Ag2HgSiS3Te (Cm), (010) surface, 4.0 Å film
functional: vdW-DF3-opt1
conduction band minimum below the vacuum level: 4.12 eV

In<sub>3</sub>Ga<sub>3</sub>SeTe<sub>5</sub> (Cm)
functional: rVV10
min. optical phonon freq. at Γ (imag. as negative): 33.57 1/cm

NbW<sub>2</sub>S<sub>3</sub>Te<sub>3</sub> (Cm), atomically thin sheet, 2 layers
functional: TASK
remark: doubtful
WF: 4.76 eV

Mg<sub>2</sub>ScCu(100) surface (I4/mmm), 8.9 Å film
functional: DFT-HSE06
calculated E<sub>gap</sub>: 0.00 eV